Simulation summary

compound, case, functional, remark, result
interstitial H near the Si(001)/HfO₂ interface, "7.9 Å into the Si from interface 2, the lower (001) face of Si against HfO2, bonded to 2 Si at charge +1, bonded to 1 Si at charge -1, Fermi level at the VBM of Si, against H2 molecules", HSE06 hybrid DFT, one site in one model; not checked against measurements, formation energy (charge 0) 1.73 eV; formation energy (charge -1) 2.44 eV
isolated neutral Cl–Kr atom pair, most stable electronic state found, scalar-relativistic r2SCAN, -, highest occupied orbital energy (1.8 Å apart) -3.39 eV; highest occupied orbital energy (2 Å apart) -4.99 eV; highest occupied orbital energy (2.2 Å apart) -6.36 eV; highest occupied orbital energy (2.4 Å apart) -7.43 eV; highest occupied orbital energy (2.6 Å apart) -7.79 eV; highest occupied orbital energy (2.8 Å apart) -7.94 eV